Computed values

crystal  case  method  remark  log10 of the reverse reaction rate per site in s⁻¹ at unit coverages and 300 °C
I2* dissociation into 2 I* on the Si/Ti-terminated Ti5Si3(0001) surface  -  harmonic transition-state theory on optB88-vdW//rev-vdW-DF2  the same calculation in rev-vdW-DF2 missed its lab check on barriers; the program warned about an electronic state; no saddle was found on the path; a reactant or product has no intact minimum  -15.5
reaction Si3H8* → SiH3SiH2* + SiH3* on Si-terminated IrSi(011) (axes b < a < c) precovered with 5.1 F per nm²  1.57 nm² cell  harmonic transition-state theory on r2SCAN+rVV10//rev-vdW-DF2  the same calculation in rev-vdW-DF2 missed its lab check on clean surfaces' barriers; a bond is so stretched that an adsorbate may be little more than its pieces; the surface itself rearranges; only an estimate, as no saddle converged; further bonds break past the saddle  -16.4